RPBE-D3//r2SCAN+rVV10 gives adsorbed atomic Cl on clean monoclinic ZrO2(001) (coverage 0.93 per nm²) (remark: not checked against measurements; the surface is metastable, as it has a lower form; a bond of the surface opens) an adsorbate binding energy Eb (more negative = stronger binding) of -1.71 eV and an E_ads (vs. ½ Cl2) of -0.41 eV.
DFT-HSE06 predicts that near-interfacial nitrogen vacancy in the SiO2/GaN(1-100) system (4.4 Å into the GaN from interface 2, at a site bonded to 4 Ga, Fermi level at the VBM of GaN, against N2 molecules) (remark: one site in one model; not checked against measurements) has an E_f (q = +3) of 0.39 eV, an E_f (q = +2) of 0.76 eV, an E_f (q = +1) of 1.09 eV, an E_f (q = 0) of 4.06 eV and an E_f (q = -1) of 7.20 eV.
r2SCAN-D4//ωB97X-D3(BJ) gives gaseous ZrCl3(OEt) (name: trichloro(ethoxo)zirconium) (remark: not checked against measurements) a first vertical ionization energy of 10.32 eV, an adiabatic IE of 9.96 eV, an EA_v of 0.25 eV, an electron affinity (adiabatic) of 0.94 eV and a VDE (anion) of 1.79 eV.
rev-vdW-DF2 predicts that a 3-atom Ru cluster on bare α-MoO3(010) (lowest form found, unreacted with the surface) (remark: the same calculation in r2SCAN+rVV10 missed its lab check) has an average adatom–adatom binding energy per atom of the cluster, isolated-adatom reference (positive = attractive) of 0.77 eV, an energy per atom relative to the bulk metal of 2.19 eV and an E_bind per atom, free-atom reference (positive = stable) of 4.97 eV.